DFT (PBEsol) run on NbVC (C2/m), neutral vanadium-on-niobium antisite defect, periodic cell with 36 atoms finished: N(E) within ~0.4 eV of E_F = 0.626 states/eV per atom
DFT (PBEsol) run on Ba9Ga4 (I4/m) finished: ΔH_f = -0.2 eV/atom
rMS-RPBEl run on AgNi2GaF8 (Cmmm), neutral fluorine vacancy (V_F) (3-fold site), periodic cell with 24 atoms (remark: doubtful) finished: calculated largest eigenvalue gap in the neighborhood of the Fermi level = 0.330 eV
r2SCAN meta-GGA run on PbClI (P4/nmm), (100)-oriented surface, 7.1 Å slab finished: CBM depth below vacuum = 4.0 eV
MACE-MPA-0+D3(BJ) (machine-learned potential) run on RbKZn2P2 (P-3m1) finished: wavenumber of the lowest-lying optical phonon at the Brillouin zone centre (negative if imaginary) = 53.34 cm-1
r2SCAN meta-GGA run on TiVRuSn (F-43m), (110) surface, 6.7 Å film finished: N(E) within ~0.2 eV of E_F = 0.480 states/eV per atom, spin polarisation of the electronic states near the Fermi level = 67.00 %, largest single-site spin moment (m_max) = 2.605 μB
r2SCAN+D3(BJ)-ATM run on CaLa2ZrO6 (R-3) (remark: doubtful: it includes the strain energy of another functional's geometry) finished: ΔH_f = -3.7 eV/atom
DFT (PBEsol) run on RuCoNi2 (P-6m2) finished: N(E) within ~0.4 eV of E_F = 1.343 states/eV per atom, spin polarisation of the electronic states near the Fermi level = -30.48 %, Voigt–Reuss–Hill shear modulus = 105.1 GPa, Young's modulus (Voigt–Reuss–Hill average) = 277.1 GPa, second-order elastic constant C11 = 412.6 GPa, second-order elastic constant C12 = 206.5 GPa
HSE06 hybrid DFT run on RuPtP, (110) film, about 8 Å thick finished: N(E) within ~0.2 eV of E_F = 0.360 states/eV per atom
HSE06 hybrid DFT run on Ga3AlPAs3 (Pmm2) finished: calculated largest eigenvalue gap in the neighborhood of the Fermi level = 1.911 eV, calculated E_gap (HOMO-LUMO) = 1.911 eV
HSE03 run on MgCuP (P6_3/mmc) finished: second-order elastic constant C33 = 108.6 GPa, second-order elastic constant C44 = 15.67 GPa, VRH Poisson's ratio = 0.354
HSE06 hybrid DFT run on Hf2NbGa, (110) film, t ≈ 7 Å, outermost Ga atoms replaced with Zn finished: calculated E_gap = 0.0 eV
r2SCAN+rVV10 run on NbRhNi2 (Pmmn), palladium substituting for rhodium (Pd_Rh), site fraction 1/8 finished: substitution energy = 0.4 eV
r2SCAN meta-GGA run on ScHfZr2N (P2/m), tungsten substituting for scandium (W_Sc), site fraction 1/6 finished: substitution energy = 0.5 eV
r2SCAN+rVV10 run on ScNiSi3 (Cmmm), neutral silicon vacancy (V_Si) (site 3 of 3), 50-atom supercell, referenced to the pure elements finished: ΔE_f = 2.4 eV
DFT (PBEsol) run on NaCoF3 (Pnma), (100)-oriented surface, 5.6 Å slab (remark: not the ground state) finished: net magnetization = 0.6 μB/atom